Task: estimate the DFT-r2SCAN result for MnAu6Al2 (P-62m, hexagonal).
Answer: maximum local magnetic moment 4.19 Bohr magnetons, saturation magnetic polarisation Js 0.00 T, Fermi-level spin polarization magnitude 0.00 % and energetic preference for ferromagnetism over the lowest-lying alternative ordering -83 meV per magnetic atom

Q: What does DFT-r2SCAN give for NaCu6O8 (Fm-3m, cubic)?
A: The mean atomic volume is 12.3 A^3/atom.

Task: estimate the DFT-r2SCAN result for CaHf2N3 (P-3m1, trigonal).
Answer: ΔE vs. competing phases -10 meV atom⁻¹ and density of states at the Fermi level 0.17 per eV per atom

Task: estimate the r2SCAN+rVV10 result for SrY2Te4 (P2/m, monoclinic).
Answer: rigidity modulus 22 GPa and E 55 GPa